* Y$_5$Ru$_2$O$_{12}$ (C2/m, No. 12): r2SCAN, with HSE06's ε∞ highest phonon frequency at Γ with the non-analytical term correction 750 cm^-1
* IrSi7O16 (C2): r2SCAN, with HSE06's ε∞ highest phonon frequency at Γ with the non-analytical term correction 1250 cm^-1
* Gd$_3$GaO$_6$ (Cmc2$_1$, No. 36): r2SCAN, with HSE06's ε∞ highest phonon frequency at Γ with the non-analytical term correction 679 cm^-1
* α-gadolinium pyrosilicate: r2SCAN, with HSE06's ε∞ highest phonon frequency at Γ with the non-analytical term correction 1080 cm^-1
* HfW2O8 (C2/m): r²SCAN highest phonon frequency at Γ with the non-analytical term correction 1034 cm^-1
* Gd$_3$YO$_6$ (R-3, No. 148): r2SCAN, with HSE06's ε∞ highest phonon frequency at Γ with the non-analytical term correction 614 cm^-1
* SrRhTeO$_6$ (P312, No. 149): r2SCAN, with HSE06's ε∞ highest phonon frequency at Γ with the non-analytical term correction 696 cm^-1
* Ca24Ru5VO36 (P-3): r2SCAN, with HSE06's ε∞ highest phonon frequency at Γ with the non-analytical term correction 668 cm^-1
* Nd$_3$FeO$_6$ (Cmc2$_1$, No. 36): r2SCAN, with HSE06's ε∞ highest phonon frequency at Γ with the non-analytical term correction 656 cm^-1
* Ag7Cu(P2O7)4 (C2): r2SCAN, with HSE06's ε∞ highest phonon frequency at Γ with the non-analytical term correction 1238 cm^-1